Simulation summary

* VCr<sub>2</sub>Mn<sub>3</sub> in P4/mmm: BEEF-vdW (remark: doubtful: it includes the strain energy of another functional's geometry) E<sub>f</sub> -0.04 eV/atom